Computed values

La2NiAl4Ge2 (I4/mmm) / vdW-DF2 / volume: 22 Å³ per atom
TiNiAl4 (F222) / r2SCAN+rVV10 / volume: 15 Å³ per atom